Simulation summary

With DFT (PBEsol), we obtain for Au1 Ba3 F32 La8 (No. 8) a formation energy of -3.83 eV/atom.
Calculations on Al4 Ga2 O9 (No. 12) with HSE06 hybrid DFT yield a formation energy of -2.75 eV/atom.
With HSE06 with spin-orbit coupling where it matters, at 300 K, we obtain for Ba2SnTe5 (Pnma) a density-of-states mass of the holes in HSE06 of 1.17 mₑ.
With r2SCAN meta-GGA, we obtain for an aluminum(0001) slab (No. 194) a surface energy of 0.60 J/m2. Experiment gives Al (fcc, Fm-3m) a mean surface energy of 1.14 J/m².
Calculations on Al2 Ge1 Mg1 N4 (No. 121) with derived from HSE06, and from the study of doping limits (r2SCAN, against HSE06's band edges) yield a span between the two doping limits of 1.00 eV.
With r2SCAN+U, we obtain for Bi7Cu16MnO32 (C2) a net magnetic moment of 0.00 μB/atom.
Calculations on strontium bromide iodide (No. 62) with r2SCAN+rVV10 yield a formation energy of -2.15 eV/atom.
With HSEsol, we obtain for Ba4 O16 Ru1 Sn11 (No. 1) a calculated band gap of 1.63 eV.
Calculations on Mo1 O6 Te1 Zn1 (No. 18) with HSE06 hybrid DFT yield a calculated band gap of 4.13 eV.
Calculations on Lu1 O4 W1 (No. 13) with r2SCAN meta-GGA yield a density of 9.96 g/cm³, an energy above competing phases of 72 meV/atom and a cohesive energy of 6.86 eV/atom.
Calculations on B1 Fe5 Si2 (No. 140) with r2SCAN meta-GGA yield a density of 6.85 g/cm³, an energy above competing phases of 45 meV/atom, a cohesive energy of 5.08 eV/atom and a states at Fermi level of 0.71 per eV per atom.
Calculations on NbS3-HP (P21/m) with r2SCAN+rVV10 yield a net magnetic moment of 0.00 μB/atom.
With r2SCAN+rVV10, we obtain for tetragonal silver indium selenide a bulk modulus of 54 GPa. In the lab, AgInSe2 (I-42d) shows a bulk modulus of 42 GPa (chalcopyrite).
With HSE06 hybrid DFT, we obtain for orthorhombic strontium plumbate a least vertical distance from the electrons' band to the next, near its edge, in HSE06, up to 5 eV of 2.46 eV.
With a learned potential, at 300 K with vibrations, on a structure that the potential relaxed and DFT didn't, we obtain for Al1 C1 N1 Si1 (No. 156) a volume at 300 K with vibrations by a learned potential of 10.42 Å³ per atom.
Calculations on β-tellurium trioxide with r2SCAN meta-GGA yield a density of 6.32 g/cm³, an energy above competing phases of -52 meV/atom and a cohesive energy of 3.63 eV/atom. When it is measured, the density is 5.07 g/cm³.
Calculations on γ-brass Ag5Zn8 with r2SCAN meta-GGA yield a net magnetic moment of 0.00 μB/atom.
Calculations on Nb5 S20 V3 (No. 8) with r2SCAN+rVV10 yield a net magnetic moment of 0.00 μB/atom.
Calculations on the (101) surface of FeCo4Ga (C2/m) with r2SCAN meta-GGA yield a work function of 4.76 eV.
Calculations on C3 Mo2 Ti2 (No. 12) with DFT-LDA yield a bulk modulus of 258 GPa.
Calculations on Ge2SiS6 (C2/c) with G₀W₀@r2SCAN (with r2SCAN's spin-orbit coupling added) yield a calculated least direct gap by G0W0 with spin-orbit coupling of 3.49 eV and a calculated excess of the least direct gap over the band gap by G0W0 with spin-orbit coupling of 0.16 eV.
With r2SCAN, from the elastic constants, we obtain for TiNi2B4 (Immm) a longitudinal sound speed of a polycrystal of 9.02 km/s, a shear sound speed of a polycrystal of 5.31 km/s and a Debye temperature from the elastic constants of 866 K.
With HSE06 hybrid DFT, we obtain for Be1 S2 Zn1 (No. 122) a calculated least direct gap of 4.15 eV.
With r2SCAN meta-GGA, we obtain for Au2 Ca1 Y3 (No. 26) a net magnetic moment of 0.00 μB/atom.